[GGA-PBEsol] BaRhIrSi2 (I-4m2): density of states within about 0.2 eV of the Fermi level = 0.261 states/eV per atom, shear modulus (Hill average) = 59.28 GPa, Young's modulus (Hill average) = 142.6 GPa, elastic constant C11 = 209.5 GPa, elastic constant C12 = 86.00 GPa, elastic constant C13 = 48.55 GPa
[vdW-DF-cx] tetragonal CaPdAl6 (P4/mmm, tetragonal), (001) plane strained biaxially by -2.4%, remaining dimensions unchanged: density of states within about 0.2 eV of the Fermi level = 0.287 states/eV per atom, energy relative to the unstrained cell = 11.97 meV/atom, mean in-plane stress, positive in tension = -4.400 GPa
[WC] orthorhombic MoRhAg (Imm2, orthorhombic): density of states within about 0.2 eV of the Fermi level = 0.687 states/eV per atom, mean Fermi velocity = 3.975 10⁵ m/s
[GGA-PBEsol] orthorhombic Sb3GaN2As2 (Cmm2, orthorhombic): density of states within about 0.2 eV of the Fermi level = 0.270 states/eV per atom
[HISS] cubic Ti3Ni (Pm-3n, cubic): density of states within about 0.2 eV of the Fermi level = 0.774 states/eV per atom
[AM05] cubic PdSiTe (F-43m, cubic), at the lattice parameters of PdGeTe: density of states within about 0.2 eV of the Fermi level = 0.232 states/eV per atom, mean Fermi velocity = 4.792 10⁵ m/s
[GGA-PBEsol] tetragonal Sc2HfGa (P4/mmm, tetragonal): density of states within about 0.2 eV of the Fermi level = 0.925 states/eV per atom, mean Fermi velocity = 2.801 10⁵ m/s, shear modulus (Hill average) = 52.51 GPa, Young's modulus (Hill average) = 130.6 GPa, elastic constant C11 = 149.2 GPa, elastic constant C12 = 34.67 GPa
[WC] CuSc2ZrO (P4/mmm): density of states within about 0.2 eV of the Fermi level = 0.609 states/eV per atom
[GGA-PBEsol] HfTiSn (I4mm): density of states within about 0.2 eV of the Fermi level = 0.800 states/eV per atom, mean Fermi velocity = 2.299 10⁵ m/s, elastic constant C11 = 136.6 GPa, elastic constant C12 = 140.3 GPa, elastic constant C13 = 87.28 GPa, elastic constant C33 = 193.1 GPa
[HSE] cubic MgRh2In (Fm-3m, cubic): density of states within about 0.2 eV of the Fermi level = 0.269 states/eV per atom, mean Fermi velocity = 8.653 10⁵ m/s
[LAK] Y3TiRu4 (P4/mmm) (remark: doubtful): density of states within about 0.2 eV of the Fermi level = 0.625 states/eV per atom
[GAM] rhombohedral PtCoO2 (R-3m, rhombohedral), [0001]–[11-20] shear strain: +0.75%: density of states within about 0.2 eV of the Fermi level = 0.272 states/eV per atom, mean Fermi velocity = 3.911 10⁵ m/s, energy relative to the unstrained cell = 0.114 meV/atom, shear stress = 0.528 GPa